Fr2K5O2Br3 [#139]
functional: r2SCAN+rVV10
formation energy: -1.61 eV atom⁻¹

NiPuF6 [#148]
functional: r2SCAN+U
formation energy: -3.25 eV atom⁻¹

C8H10N16O5 [#15]
functional: r2SCAN+rVV10
formation energy: -0.06 eV atom⁻¹

MgZrPtAu [#216]
functional: DFT-r2SCAN
formation energy: -0.82 eV atom⁻¹

ordered Hf0.75Ti0.25Cr2 [#156]
functional: DFT-r2SCAN
formation energy: 0.11 eV atom⁻¹

Ag3(CO3)2 [#2]
functional: r2SCAN+rVV10
formation energy: -0.88 eV atom⁻¹

C10H10ClCrNO3 [P-1]
functional: r2SCAN+rVV10
formation energy: -0.37 eV atom⁻¹

Sc2TaPt9 [#123]
functional: DFT-r2SCAN
formation energy: -1.02 eV atom⁻¹

V4W3Al [Pmmm]
functional: DFT-r2SCAN
formation energy: -0.13 eV atom⁻¹

ordered ScMg0.2Zn0.8 [#123]
functional: DFT-r2SCAN
formation energy: -0.33 eV atom⁻¹

YPdZnGe2 [#119]
functional: DFT-r2SCAN
formation energy: -0.69 eV atom⁻¹

K4Pa3SnO12 [#229]
functional: DFT-r2SCAN
formation energy: -2.88 eV atom⁻¹

Ca2Pt6Si3 [#189]
functional: DFT-r2SCAN
formation energy: -0.94 eV atom⁻¹

Gd4Ni13C4 [#65]
functional: DFT-r2SCAN
formation energy: -0.30 eV atom⁻¹

La6NiIr2Pt [#146]
functional: DFT-r2SCAN
formation energy: -0.66 eV atom⁻¹

CaLaAuSn [F-43m]
functional: DFT-r2SCAN
formation energy: -0.86 eV atom⁻¹